At the r2SCAN+rVV10 level, orthorhombic KDP shows a computed least direct gap of 6.29 eV. In experiments on KH2PO4 (I-42d), the band gap is 7.0 eV (298 K).